{"compound": "La5N2Zn2", "space_group": "No. 46", "method": "r²SCAN+rVV10", "La–N nearest-neighbor distance [Å]": 2.33, "La–Zn nearest-neighbor distance [Å]": 3.03}